{"compound": "RbNaMg2Sb2", "space_group": "P4mm, #99", "method": "SG4", "C33 [GPa]": 17.27, "C44 [GPa]": 7.62, "isotropic Poisson ratio (VRH)": 0.248, "longitudinal sound velocity v_l (polycrystalline) [km s⁻¹]": 3.072, "shear sound speed (polycrystalline) [km s⁻¹]": 1.778, "Θ_D (elastic) [K]": 186.6}
{"compound": "NaAlSi", "space_group": "P4/nmm, #129", "method": "PET-OMAD-S (machine-learned potential)", "remark": "without LO-TO splitting", "ω_max(Γ) [cm-1]": 393}